Computed values

[PET-MAD, on structures that it relaxed and DFT didn't] FePd8(301) slab (I4/mmm, #139) (remark: on (301), C next to Fe, H to Fe and Pd): activation energy for dissociative chemisorption of CH4(g) (ML potential energies and geometries) = 0.058 eV, ΔE‡(CH4* dissociation, MLIP//MLIP) = 0.34 eV, ETS for CH4 dissociation (relaxed and evaluated with an ML potential) = 0.06 eV, machine-learned force field (MLFF) energy of side-by-side CH4 dissociation products at MLFF-optimized geometries = -0.33 eV